The reaction MoH(C5H5)2* + H2 → MoH2(C5H5)2* + H* (with that H on an atom that held the fragment) on TiN(111), with a full layer of O in the places of the next N, and H on one O in three, carrying the product of O-H* + MoCp2H2 → O-MoH(C5H5)2* + H2 (A = 0.93 nm² per cell) was studied in RPBE//r2SCAN+rVV10 (remark: not checked against measurements; a structure isn't fully relaxed; the precursor's own reaction is doubtful; the reference surface relaxed to a lower form), where its energy barrier with respect to the adsorbed state equals 0.82 eV and its ETS relative to the separated reactants equals 0.88 eV.
Within HSE06-D3(BJ)//r2SCAN+rVV10, the reaction O-H* + Ru(tmm)(CO)3 → O-Ru(CO)3(tmm·H)* (Ru(tmm)(CO)3 = tricarbonyl(trimethylenemethane)ruthenium) on aminated monoclinic HfO2(001), with 3.8 bridging NH2 and 3.8 bridging OH per nm² (1.06 nm² cell) (remark: r2SCAN+rVV10 missed its lab check on barriers; a lower path may exist; a lower, reacted state exists; crowded by its periodic images; the slab has a lower form) is found to have an energy barrier with respect to the adsorbed state of 2.61 eV.